With PBEsol, we obtain for Ga3InNAs3 (No. 25) a calculated band gap of 0.00 eV.